Simulation summary

amorphous InGaZnO4 quenched at 3 K/ps, O atom (bonded to 2 In, 1 Ga and 1 Zn; 3.20 Å from the defect) at an O vacancy holding one H (charge +1; as H on metal; the missing O was bonded to 1 Ga and 2 Zn; nearest metals Ga at 1.5 Å, Zn at 2.0 Å, Zn at 2.6 Å, Ga at 2.9 Å and Ga at 2.9 Å) | r²SCAN (remark: such values missed their lab check; a learned potential made the glass; includes a lasting rearrangement of the glass) | oxygen-17 quadrupolar coupling C_Q: 2.13 MHz | asymmetry η_Q of the quadrupole coupling tensor: 0.30
amorphous multicomponent oxide with In, Ga and Zn cations in a mole ratio of 3:1:1, O atom (neighbours In at 2.01 Å (which has 5 O), In at 2.07 Å (5 O), In at 2.08 Å (6 O); 2.83 Å from the defect) at an O vacancy (charge 0; the missing O was bonded to 3 In; nearest metals In at 1.7 Å, In at 1.8 Å, In at 2.2 Å, In at 3.2 Å and Ga at 3.6 Å) | r²SCAN (remark: such values missed their lab check; a learned potential made the glass) | oxygen-17 quadrupolar coupling C_Q: 4.51 MHz | asymmetry η_Q of the quadrupole coupling tensor: 0.76
amorphous multicomponent oxide with In, Ga and Zn cations in a mole ratio of 2:2:1, O atom (bonded to 3 In and 1 Ga; to 2 In and 1 Ga without the defect; 2.52 Å from the defect) at interstitial H (charge -1; as H on metal; nearest metals In at 1.9 Å, In at 2.0 Å, Zn at 2.5 Å, Ga at 2.7 Å and Zn at 3.1 Å) | HSE06 on r2SCAN geometries (remark: such values missed their lab check; a learned potential made the glass; usually not the lowest form at this charge; includes a lasting rearrangement of the glass) | oxygen-17 quadrupolar coupling C_Q: 3.89 MHz
a-In-Ga-O (cation ratio In:Ga = 3:1), O atom (bonded to 2 In and 1 Ga at 1.93 to 2.16 Å), defect-free, quenched sample 4 | LAK on r2SCAN geometries (remark: such values missed their lab check; a learned potential made the glass) | oxygen-17 quadrupolar coupling C_Q: 3.30 MHz